{"formula": "Y6Bi2Sb3Te", "sg": "P-1", "xc": "GGA-PBEsol", "density of states within about 0.4 eV of the Fermi level [states/eV per atom]": 0.234}